Simulation summary

Formula; Symmetry; Functional; Shear elastic modulus [GPa]; Young's modulus (Y) [GPa]; measured
Ga2SrGe2O8; P2_1/c, monoclinic; r2SCAN; 29; 77; -
Rh24SiB23; P-3m1; r2SCAN; 110; 293; -
K3OsNb2O6(BO3)2; Pmm2; r2SCAN; 59; 157; -
FeKTe2; I-42d, tetragonal; r2SCAN+rVV10; 6; 17; -
CrTi3N4; Pm-3m; r2SCAN; 195; 477; -
YCo2Cu; R-3m; PBEsol; 50; 134; -
MnHfO3; R3c; r2SCAN+U; 83; 217; -
MnNH·NH3; P21/c; r2SCAN+U+rVV10; 14; 35; -
ε1-copper germanide; Pmmn, orthorhombic; r2SCAN; 52; 139; -
MoMnLiO4F; C2/c, monoclinic; r2SCAN; 21; 56; -
B2 ZnTi; -; PBEsol; 58; 152; -
InOsO4; I41md; r2SCAN; 68; 184; -
Al2Ga3PdFe3Li; P4/nmm, tetragonal; PBEsol; 77; 196; -
Mn3Li2GeO6; P31m, trigonal; r2SCAN+U; 29; 79; -
Al3ZnPd3Co2; I4mm, tetragonal; r2SCAN; 61; 162; -
Mn2TaTi; Fm-3m, cubic; r2SCAN; 85; 224; -
Re4TaZr3; Im-3m, cubic; r2SCAN; 96; 253; -
manganese(II) oxide (MnO); P6_3/mmc, hexagonal; r2SCAN+U; 58; 156; "MnO (Fm-3m): shear modulus = 68.3 GPa (300 K, isotropic average); MnO (cubic, Fm-3m): Young's modulus = 173 GPa (polycrystal, 293 K)"
Ni3Fe; P6_3/mmc, hexagonal; r2SCAN; 105; 270; -
Mo2O5; Pc; r2SCAN+U; 32; 81; -
MnPdPt; Pm; r2SCAN; 71; 188; -
Co6Mn4CrVB6; Pmm2, orthorhombic; r2SCAN; 163; 399; -
Co4Rh5Pt; Amm2; PBEsol; 114; 298; -
strontium carbide (SrC2); R-3m, rhombohedral; r2SCAN; 21; 57; -